[r²SCAN on r²SCAN+rVV10 geometries] isolated slab with 6 metal-atom layers built from bulk P21/c ZrO2 in the (001) orientation, bare 2×1 supercell of 54 Å² with 1 Ca substituting for Zr and 1 O vacancy, dopants in cation layer 2 from the surface (remark: not checked against measurements; includes a move of the O vacancy to the surface): dopant solution energy per Ca atom, rock-salt CaO consumed and monoclinic ZrO2 released = 0.329 eV per Ca, Δ(E_vac,near − E_vac,far) on doping (faces near to and far from the dopants) = -1.16 eV
[one-shot HSE06 on r²SCAN+rVV10 orbitals and geometries] unsupported (0001) nanosheet of 7 cation layers taken from the wurtzite polymorph of ZnO (P6_3mc), 2×2 periodicity with 2 × (OH⁻ on the positive-polarization face + H⁺ on the negative-polarization face), Ca_Zn doping of 1 per 36 Å² cell in the outermost cation layer at the negative-polarization face (remark: not checked against measurements): solution energy (taking up rock-salt CaO and giving off wurtzite ZnO) = 0.607 eV per Ca
[one-shot HSE06 on r²SCAN+rVV10 orbitals and geometries] isolated slab of 6 cation layers cleaved from bulk rutile TiO2 (P42/mnm) along the (110) plane, bare 2×1 supercell of 38 Å² with 1 Ca substituting for Ti and 1 O vacancy, dopants in cation layer 2 from the surface (remark: not checked against measurements; includes a move of the O vacancy to the surface): solution energy (taking up rock-salt CaO and giving off rutile TiO2) = 1.286 eV per Ca